First-principles data

| Compound | System | Theory | Remark | Result |
|---|---|---|---|---|
| amorphous SiO2 with 4.1 OH per 100 Å² of surface | reaction [C4H11O2Si]* + Ru(tmm)(CO)3 → [C4H11O2Si]Ru(tmm)(CO)2* + CO (Ru(tmm)(CO)3 = tricarbonyl(trimethylenemethane)ruthenium) at a full inhibitor layer of butyltrihydroxysilane (bound by Si(nBu)(OH)3 + H* → SiC4H11O2* + H2O; 2.8 per nm²), less one molecule per cell,, simulation cell cross-section 1.45 nm² | HSE06-D3(BJ)//r²SCAN+rVV10 | not checked against measurements; one patch of a glass that a learned potential made; the slab has a lower form | reaction energy (from the separated reactants to the adsorbed products) 0.77 eV; reaction energy (from the separated reactants to the separated products) 0.98 eV |
| the gas-phase dissociation WPhF5 → WPhF4 + F | - | PBE0-D3(BJ)//ωB97X-D3(BJ) | not checked against measurements | bond dissociation energy at 0 K 4.01 eV |